DFT results

Formula & Space group & Case & Functional & Remark & Result \\
\hline
Ca3Zn & Pnma & (100) surface, 7.9 Å film & HSE06 hybrid DFT & - & work function 2.50 eV \\
La2Pd4GaAs3 & C222 & Ag substituting for Pd (site 3 of 3), 1 in 12 & r2SCAN+D3(BJ)-ATM & - & ΔE$_{sub}$ 1.38 eV \\
SrAuP & #36 & (010)-oriented surface, 11.5 Å slab & MS1 & - & E$_{vac}$ − E$_{VBM}$ 3.92 eV \\
HfZr$_{3}$P$_{4}$ & #156 & neutral phosphorus self-interstitial, simulation box of 32 atoms & r2SCAN+D3(BJ) & - & density of electronic states g(E) within roughly 0.4 eV on either side of the Fermi level 0.396 states/eV per atom \\
NbWS2Se2 & P3m1 & neutral W interstitial, 48-atom cell & MS1 & - & density of electronic states g(E) within roughly 0.4 eV on either side of the Fermi level 0.435 states/eV per atom \\
Sc$_{4}$CSe$_{3}$ & #65 & - & HISS & - & density of electronic states g(E) within roughly 0.4 eV on either side of the Fermi level 0.248 states/eV per atom; Voigt–Reuss–Hill shear modulus 71.45 GPa; Young's modulus (Voigt–Reuss–Hill average) 173.8 GPa; Poisson's ratio from the Hill-averaged bulk and shear moduli 0.217; longitudinal wave speed c$_{L}$ in a polycrystal 6.366 km/s; transverse sound velocity v$_{t}$ of the polycrystalline aggregate 3.829 km/s \\
RaRhF$_{6}$ & #166 & (11$\bar{2}$0)-oriented surface, 7.6 Å slab & DFT (PBEsol) & - & surface energy per unit area 0.21 J/m² \\
Ta$_{3}$WMn$_{2}$ & #123 & (101)-oriented surface, 11.7 Å slab & DFT-LDA & doubtful: it includes the strain energy of another functional's geometry & surface energy per unit area 3.98 J/m² \\